Calculated properties

Calculations on a two-dimensional crystal of indium monoiodide (InI) with PBEsol yield a valence band maximum below the vacuum level of 4.94 eV.
Calculations on tetragonal ThNi2Si2 (thorium nickel silicide) (I4/mmm) with PBEsol yield a cell length a of 4.051 Å, a length of lattice vector c of 9.432 Å, a density of 8.702 g/cm3 and an average nearest-neighbor distance of 2.476 Å. Experiment gives it a = 4.076, c = 9.551 Å (ThCr2Si2 type, X-ray diffraction) and a density of 8.49 g/cm³ (ThCr2Si2 type, X-ray density, X-ray diffraction).
Calculations on rhombohedral CaLa2FeO6 (calcium lanthanum iron oxide) (R-3) with PBEsol yield a cell length a of 5.752 Å, a length of lattice vector c of 13.21 Å, a density of 6.180 g/cm3 and an average nearest-neighbor distance of 2.019 Å.
Calculations on tetragonal TlNaI2 (thallium sodium iodide) (P4/mmm) with HSE06@PBE yield a calculated energy gap of 2.48 eV.